Computed values

Compound; Case; Method; Remark; Result
amorphous oxide with a metal composition of In:Ga:Zn = 1:1:4; "O atom (bonded to 2 In and 2 Zn; 3.24 Å from the defect) at interstitial H (charge +1; as a hydroxyl; nearest metals Zn at 2.4 Å, Ga at 2.5 Å, Zn at 2.7 Å, Zn at 2.7 Å and Zn at 2.7 Å)"; HSE06 on r2SCAN geometries; "such values missed their lab check; a learned potential made the glass; includes a lasting rearrangement of the glass"; ¹⁷O quadrupolar coupling constant C_Q -2.41 MHz
wurtzite aluminum nitride; arsenic-for-nitrogen substitution (As_N), dopant-favourable growth limit, (Δμ_As, Δμ_N) = (-1.25, -3.26) eV with respect to the elements; r2SCAN with HSE06 band edges; "an unsure finite-size correction; not checked against measurements"; "E_form at the VBM (q = +6) 0.62 eV; E_form at the VBM (q = +4) 1.18 eV; E_form at the VBM (q = +3) 1.15 eV"
the reaction CCHCHCHCCHC* + O* → CCHCCHCHCC* + OH* on Ru(10-11); -; harmonic transition-state theory on rev-vdW-DF2; this method missed its lab check on barriers; "log10 of the forward rate constant in s⁻¹ at 200 °C, per site at unit coverages -4.2; log10 of the forward rate constant in s⁻¹ at 300 °C, per site at unit coverages -1.2; log10 of the forward rate constant in s⁻¹ at 400 °C, per site at unit coverages 1.0; log10 of the reverse rate constant in s⁻¹ at 300 °C, per site at unit coverages 4.2"
wurtzite AlN with Sc on 33.3% of the cation sites; (0001) film at +1% biaxial strain, one quasi-random Al32Sc16N48 cell, lowest unconstrained path found for polarization reversal in 48 formula units; r2SCAN meta-GGA; not checked against measurements; activation barrier for ferroelectric switching 53.8 meV per formula unit